Computed values

Formula & Symmetry & Case & Functional & Remark & A_iso(¹⁸⁹Os) [MHz] \\
\hline
tetragonal strontium titanate & I4/mcm, No. 140 & Os replacing Ti (OsTi), charge -1, spin 1/2, about C4h symmetry, nucleus: Os with 6 O at 1.99 to 2.02 Å, part of the defect and with the most spin & PBEsol on HSE06 geometries & transition-metal guests' couplings missed their lab check; much of the isotropic part may be the PAW potential's error; the PAW potential made test molecules' isotropic parts too large; some of the distortion may be the host's own; the orbital term is left out, and may be large; the isotropic part lacks core polarization & -209 \\
4H-SiC & P63mc & Os on Si's site, 4H polytype, charge +2, spin 1, on the quasi-cubic site of Si, about C3v symmetry, nucleus: Os with 4 C at 1.94 Å, part of the defect and with the most spin & HSE06 & transition-metal guests' couplings missed their lab check; much of the isotropic part may be the PAW potential's error; the PAW potential made test molecules' isotropic parts too large; the orbital term is left out, and may be large; the isotropic part lacks core polarization; in a test radical the isotropic part was over 25% off the all-electron value & -173 \\